Relaxed structures from a DFT study of a free-standing (001) film of 6 cation layers cut from anatase (I41/amd) TiO2; 2×2 cell, with 3 HF taken up on each face per 57 Å² cell

They can include metastable forms, forms that only their symmetry keeps from distorting, and reference structures, such as a clean host or a free molecule. Many lattices were held, and may come from another functional. Learned potentials proposed many of the starting structures, and made any amorphous part.

A film (6 F, 6 H, 48 O and 24 Ti atoms), relaxed in r2SCAN+rVV10:
84
Lattice="7.5494 0 0 0 7.5494 0 0 0 30.8" pbc="T T F"
H 4.332 2.426 7.001
H 5.375 3.58 7.073
O 4.419 3.378 7.169
F 3.968 0.204 7.289
F 7.105 3.837 7.312
H 3.887 5.641 7.635
O 3.766 5.579 8.591
O 0.036 1.775 8.838
F 7.534 5.779 8.861
Ti 3.779 0.101 9.11
Ti 7.53 3.559 9.073
O 3.673 1.89 9.173
Ti 3.765 3.709 9.251
Ti 0.006 0.044 9.42
O 1.834 3.823 9.528
O 5.686 3.766 9.617
O 1.904 7.45 9.619
O 5.646 7.514 9.626
O 3.761 3.91 11.137
O 0.001 0.091 11.24
O 7.548 3.678 11.155
O 3.777 7.416 11.211
Ti 1.838 3.785 11.54
Ti 5.691 3.782 11.555
Ti 1.962 7.539 11.602
Ti 5.591 7.541 11.61
O 1.972 1.887 11.962
O 5.569 1.889 11.973
O 1.791 5.656 11.984
O 5.75 5.655 11.992
O 1.87 3.77 13.533
O 5.676 3.772 13.563
O 1.915 7.544 13.568
O 5.638 7.544 13.572
Ti 1.893 1.893 13.949
Ti 5.657 1.895 13.953
Ti 1.881 5.646 13.959
Ti 5.668 5.647 13.971
O 0.002 1.881 14.343
O 3.772 1.913 14.365
O 3.774 5.629 14.356
O -0.001 5.659 14.376
O 1.885 1.911 15.942
O 5.663 1.885 15.927
O 1.887 5.632 15.936
O 5.66 5.659 15.958
Ti 3.777 1.915 16.341
Ti 7.543 1.911 16.335
Ti 3.768 5.63 16.343
Ti 0.004 5.63 16.352
O 0.02 7.546 16.718
O 3.755 7.546 16.714
O 3.782 3.773 16.768
O 7.538 3.772 16.765
O 3.875 1.896 18.318
O 7.455 1.897 18.312
O 0.079 5.649 18.336
O 3.701 5.649 18.33
Ti 3.755 7.547 18.649
Ti 0.031 0 18.651
Ti 3.788 3.763 18.804
Ti 7.54 3.761 18.803
O 1.892 0.171 19.043
O 5.667 7.493 19.037
O 1.888 3.619 19.192
O 5.663 3.85 19.214
O 0.021 7.539 20.624
O 3.764 7.531 20.624
O 3.796 3.742 20.793
O 7.529 3.738 20.794
F 1.893 5.668 20.874
Ti 5.668 7.474 20.91
Ti 1.895 0.09 20.985
Ti 1.889 3.609 21.194
Ti 5.665 3.988 21.279
O 1.894 1.816 21.544
O 5.671 5.777 21.537
O 5.669 1.616 21.722
H 5.533 1.822 22.656
F 1.869 4.249 22.927
O 1.909 6.936 22.975
F 5.61 3.685 23.069
H 1.869 5.957 23.093
H 1.755 7.401 23.799

A film (6 F, 6 H, 48 O and 24 Ti atoms), relaxed in r2SCAN+rVV10:
84
Lattice="7.5494 0 0 0 7.5494 0 0 0 30.3" pbc="T T F"
H 3.214 5.117 6.998
H 2.169 3.964 7.075
O 3.126 4.165 7.169
F 0.444 3.706 7.315
F 3.574 7.343 7.291
H 3.645 1.901 7.638
O 3.778 1.965 8.593
O 7.506 5.766 8.838
F 0.02 1.763 8.862
Ti 0.017 3.983 9.076
Ti 3.77 7.443 9.111
Ti 3.785 3.835 9.25
O 3.886 5.653 9.168
Ti 7.542 7.498 9.418
O 5.714 3.714 9.532
O 1.902 0.021 9.626
O 5.645 0.1 9.618
O 1.863 3.786 9.616
O 3.787 3.636 11.137
O 3.771 0.123 11.21
O 0 3.864 11.156
O 7.547 7.452 11.239
Ti 5.709 3.757 11.541
Ti 5.586 0.003 11.601
Ti 1.856 3.764 11.552
Ti 1.957 7.547 11.611
O 1.801 1.888 11.983
O 5.754 1.888 11.987
O 1.978 5.653 11.98
O 5.578 5.654 11.959
O 5.684 3.772 13.54
O 1.868 3.772 13.563
O 1.914 7.546 13.571
O 5.633 7.546 13.562
Ti 5.66 5.65 13.947
Ti 1.882 1.898 13.959
Ti 5.669 1.894 13.962
Ti 1.892 5.647 13.963
O 3.777 1.904 14.347
O 7.548 1.863 14.368
O 3.776 5.637 14.366
O 0.001 5.678 14.351
O 1.887 1.896 15.932
O 5.663 1.87 15.949
O 5.666 5.671 15.925
O 1.885 5.645 15.953
Ti 0.005 1.87 16.344
Ti 3.769 1.872 16.332
Ti 3.781 5.668 16.34
Ti 7.543 5.668 16.345
O 3.797 3.77 16.731
O 7.524 3.77 16.733
O 3.763 7.545 16.731
O 0.014 7.544 16.762
O 0.096 1.879 18.317
O 3.69 1.878 18.31
O 3.87 5.664 18.324
O 7.466 5.661 18.334
Ti 3.747 0.005 18.744
Ti 3.846 3.768 18.688
Ti 7.477 3.766 18.696
Ti 0.05 0.008 18.759
O 5.661 3.642 19.088
O 1.888 3.865 19.06
O 1.89 7.45 19.141
O 5.677 0.132 19.162
O 3.792 3.738 20.673
O 7.535 3.673 20.679
O 3.752 7.536 20.681
O 0.055 0.045 20.768
Ti 1.882 3.816 20.88
Ti 5.673 7.48 21.048
O 5.767 5.662 21.128
Ti 5.659 3.872 21.187
Ti 1.908 7.331 21.223
F 1.903 2.002 21.437
O 1.852 5.548 21.462
O 5.674 1.8 21.706
H 5.552 1.864 22.662
F 2.333 0.06 22.984
F 5.469 3.971 23.008
O 5.017 7.151 23.13
H 4.06 7.353 23.226
H 5.105 6.2 23.302

A film (6 F, 6 H, 48 O and 24 Ti atoms), relaxed in r2SCAN+rVV10:
84
Lattice="7.5494 0 0 0 7.5494 0 0 0 30.8" pbc="T T F"
H 5.3 3.633 7.015
H 4.353 2.387 7.109
O 4.384 3.354 7.215
F 4.139 0.259 7.312
F 7.109 3.824 7.323
O 3.834 5.61 8.806
O 0.192 1.787 8.867
F 7.407 5.765 8.899
H 2.362 1.853 9.103
O 3.331 1.886 9.106
Ti 7.533 3.576 9.077
Ti 3.842 7.41 9.05
Ti 3.786 3.845 9.214
Ti 0.034 0.039 9.418
O 1.819 3.914 9.52
O 5.648 0.096 9.611
O 5.654 3.607 9.606
O 1.899 7.36 9.596
O 7.533 3.718 11.141
O 3.756 3.886 11.141
O 0.005 0.077 11.23
O 3.785 7.447 11.196
Ti 1.837 3.802 11.525
Ti 5.59 0.01 11.605
Ti 5.668 3.776 11.553
Ti 1.978 7.54 11.588
O 1.939 1.893 11.938
O 5.587 1.892 11.982
O 1.804 5.664 11.98
O 5.725 5.662 11.968
O 1.867 3.776 13.521
O 1.923 0.003 13.551
O 5.636 0.001 13.564
O 5.675 3.778 13.554
Ti 1.889 1.901 13.93
Ti 1.881 5.652 13.949
Ti 5.657 1.9 13.953
Ti 5.666 5.654 13.953
O 0.001 1.884 14.334
O 3.773 5.633 14.344
O 3.769 1.922 14.351
O 7.548 5.669 14.36
O 1.883 1.914 15.927
O 5.661 1.891 15.921
O 1.886 5.638 15.925
O 5.66 5.662 15.942
Ti 3.772 1.92 16.328
Ti 7.545 1.916 16.325
Ti 0.002 5.635 16.337
Ti 3.767 5.634 16.329
O 0.018 0.001 16.705
O 3.754 0.001 16.7
O 3.78 3.778 16.754
O 7.539 3.777 16.751
O 3.87 1.901 18.303
O 7.456 1.901 18.3
O 0.075 5.653 18.321
O 3.702 5.654 18.316
Ti 0.029 0.004 18.638
Ti 3.753 0.002 18.635
Ti 3.788 3.767 18.789
Ti 7.54 3.766 18.789
O 1.891 0.173 19.028
O 5.665 7.499 19.022
O 1.886 3.625 19.177
O 5.662 3.852 19.198
O 0.019 7.542 20.611
O 3.762 7.536 20.609
O 3.794 3.745 20.778
O 7.527 3.742 20.779
F 1.892 5.672 20.859
Ti 5.666 7.478 20.895
Ti 1.893 0.092 20.97
Ti 1.887 3.611 21.178
Ti 5.662 3.992 21.262
O 1.891 1.819 21.528
O 5.668 5.781 21.519
O 5.668 1.621 21.707
H 5.546 1.827 22.642
F 1.869 4.253 22.911
O 1.912 6.939 22.959
F 5.615 3.69 23.053
H 1.872 5.96 23.077
H 1.762 7.403 23.785
